Computed values

PBEsol predicts that C15 TiCo2 (#227) has a lowest zone-center optical phonon frequency (negative if imaginary) of -30.89 cm-1.

PET-OMat-S (machine-learned potential) predicts that AcAg2BS4 (#23) (-1.2% uniaxial strain along [100]) has a lowest zone-center optical phonon frequency (negative if imaginary) of 23.58 cm-1.

PET-MAD-S 1.6 (machine-learned potential) predicts that InAuSb2 (#65) has a lowest zone-center optical phonon frequency (negative if imaginary) of 46.95 cm-1.

PBEsol predicts that Ti4Rh (R-3m) has a lowest zone-center optical phonon frequency (negative if imaginary) of 165.2 cm-1, a ρ_ph(300 K) in the ab plane of 50.31 μΩ-cm, a c-axis electron-phonon resistivity at 300 K of 59.43 μΩ-cm, a λ of 0.643 and an electronic MFP λ_e (T = 300 K) of 2.548 nm.

r²SCAN predicts that Zr5TiSn2 (I4/mmm) has a lowest zone-center optical phonon frequency (negative if imaginary) of 44.03 cm-1.

r2SCAN+rVV10 gives Sc2GeSb2Te7 (#164) a lowest zone-center optical phonon frequency (negative if imaginary) of 14.15 cm-1.

LDA gives RbKPdBr4 (Pmmm) a lowest zone-center optical phonon frequency (negative if imaginary) of 60.36 cm-1.

PET-OMat-S (machine-learned potential) gives SrAg2GeSi (#107) a lowest zone-center optical phonon frequency (negative if imaginary) of 78.91 cm-1.

PET-OMat-S (machine-learned potential) gives ferroelectric lithium niobate (+1% biaxial strain in the (11-20) plane) a lowest zone-center optical phonon frequency (negative if imaginary) of 143.6 cm-1.

HSE06+D3 predicts that Sb2S2Se (#166) (-2.25% biaxial strain in the (0001) plane, other dimensions held) has a lowest zone-center optical phonon frequency (negative if imaginary) of 58.37 cm-1.

r²SCAN gives CrMo2Co6Zn3 (Cmmm) (on the lattice of CrMo2Ir6Zn3) a lowest zone-center optical phonon frequency (negative if imaginary) of 89.70 cm-1.

Stillinger-Weber (force field) predicts that Cd3HgSe2Te2 (#156) has a lowest zone-center optical phonon frequency (negative if imaginary) of 34.13 cm-1.